Calculated properties

formula & case & method & remark & result \\
\hline
one Ti atom on free-standing pristine monolayer 1H-MoS2, at 4% biaxial tension & at the transition state for passing through & r²SCAN+rVV10 & - & out-of-plane distance from the centre plane of the sheet 0.59 Å; Bader partial charge of titanium 1.46 e; Hirshfeld magnetic moment of Ti 0.10 μ_B; net spin moment 2 μ_B; minimum Ti–S distance 2.29 Å; minimum Ti–Mo distance 2.42 Å \\
one Bi atom on free-standing nanoporous graphene with a pore made by removing one carbon hexagon, its 6 rim atoms replaced by O & in its adsorbed configuration & r²SCAN+rVV10 & this method missed its lab check & out-of-plane distance from the centre plane of the sheet 2.53 Å \\
one Ar atom on suspended graphene with a hexagonal hexavacancy whose 6 edge carbons are substituted with N & at the TS for diffusion through the layer & r²SCAN+rVV10 & - & out-of-plane distance from the sheet's midplane 0.00 Å; radial distance from the surface normal through the defect centre 0.00 Å; AIM atomic charge q(Ar) -0.03 e; shortest distance between the guest Ar and the N atoms of the sheet 2.86 Å; in-plane dilation Δr of the opening, as the mean displacement of the closest atoms away from the guest 0.02 Å; maximum atomic displacement Δr$_{max}$ within the membrane 0.02 Å \\
Ir adatom on freestanding pristine 1H-MoS$_{2}$ monolayer, biaxially stretched by 6% & in its adsorbed configuration & r²SCAN+rVV10 & this method missed its lab check & out-of-plane distance from the centre plane of the sheet 1.28 Å \\
one Sn atom on free-standing graphene with a divacancy whose 4 rim atoms are replaced by N & where it lands & r²SCAN+rVV10 & this method missed its lab check & out-of-plane distance from the centre plane of the sheet 1.26 Å \\
free-standing pristine h-BN monolayer with one K adatom & at the first-order saddle point of the penetration path & r²SCAN+rVV10 & - & out-of-plane distance from the centre plane of the sheet 0.02 Å; Bader partial charge of potassium 0.76 e; Hirshfeld magnetic moment of K 0.09 μ_B; net spin moment 1 μ_B; minimum K–B distance 2.32 Å; minimum K–N distance 2.33 Å \\
one Rh atom on free-standing monolayer 1H-MoS2 with two S vacancies, one in each face and as close as they can be & where it lands & r²SCAN+rVV10 & this method missed its lab check & out-of-plane distance from the centre plane of the sheet 1.92 Å \\
one Li atom on free-standing monolayer 1H-TaS2 with two S vacancies, one in each face and as close as they can be & at the transition state for passing through & rev-vdW-DF2 & - & out-of-plane distance from the centre plane of the sheet 0.72 Å; Bader partial charge of lithium 0.85 e; Hirshfeld magnetic moment of Li 0.00 μ_B; net spin moment 0 μ_B; minimum Li–S distance 2.30 Å; minimum Li–Ta distance 2.83 Å \\
one Co atom on free-standing pristine monolayer h-BN, at 4% biaxial tension & where it lands & r²SCAN+rVV10 & this method missed its lab check & out-of-plane distance from the centre plane of the sheet 1.76 Å \\
one manganese atom on free-standing monolayer 1H-MoTe$_{2}$ with one molybdenum vacancy & at the first-order saddle point of the penetration path & r²SCAN+rVV10 & - & out-of-plane distance from the centre plane of the sheet 3.44 Å; Bader partial charge of manganese 0.70 e; minimum Mn–Te distance 2.62 Å; structural deformation energy of the sheet 0.53 eV \\
1T-HfS$_{2}$ monolayer, free-standing, with adjacent upper-face and lower-face S vacancies at minimum separation and one Ru atom & at the first-order saddle point of the penetration path & r²SCAN+rVV10 & - & out-of-plane distance from the centre plane of the sheet 0.09 Å; Bader partial charge of ruthenium -0.67 e; minimum Ru–Hf distance 2.36 Å; minimum Ru–S distance 2.42 Å; structural deformation energy of the sheet 1.57 eV \\
one Ga atom on free-standing nanoporous graphene with a pore made by removing one carbon hexagon, its 6 rim atoms replaced by N & at the first-order saddle point of the penetration path & r²SCAN+rVV10 & - & out-of-plane distance from the centre plane of the sheet 0.00 Å; Bader partial charge of gallium 0.78 e; Hirshfeld magnetic moment of Ga 0.00 μ_B; net spin moment 0 μ_B; minimum Ga–N distance 2.57 Å; structural deformation energy of the sheet 0.04 eV \\
one zirconium atom on free-standing monolayer 1H-MoS$_{2}$ with one molybdenum vacancy & in its adsorbed configuration & r²SCAN+rVV10 & this method missed its lab check & out-of-plane distance from the centre plane of the sheet 0.00 Å \\
one Co atom on free-standing pristine monolayer GaS & where it lands & r²SCAN+rVV10 & this method missed its lab check & out-of-plane distance from the centre plane of the sheet 2.90 Å \\
single Sb adatom on freestanding graphene with a four-atom hole (one C and its three neighbours) passivated by one H per rim atom (6 rim atoms) & at the first-order saddle point of the penetration path & r²SCAN+rVV10 & - & out-of-plane distance from the centre plane of the sheet 0.22 Å; Bader partial charge of antimony 0.82 e; Hirshfeld magnetic moment of Sb 0.73 μ_B; net spin moment 1 μ_B; minimum Sb–C distance 2.15 Å; structural deformation energy of the sheet 3.07 eV \\
Ag adatom on free-standing single-layer 1H-MoS$_{2}$ with a 21.8° tilt boundary of 5- and 7-fold rings containing Mo-Mo bonds & at the first-order saddle point of the penetration path & r²SCAN+rVV10 & - & out-of-plane distance from the centre plane of the sheet 0.00 Å; Bader partial charge of silver 0.06 e; Hirshfeld magnetic moment of Ag 0.03 μ_B; net spin moment 1 μ_B; minimum Ag–Mo distance 2.49 Å; minimum Ag–S distance 2.51 Å \\